Simulation summary

formula & space group & functional & density of electronic states g(E) within roughly 0.2 eV on either side of the Fermi level [states/eV per atom] \\
\hline
Cu2CdZnO4 & Pm & DFT-PBE & 0.763 \\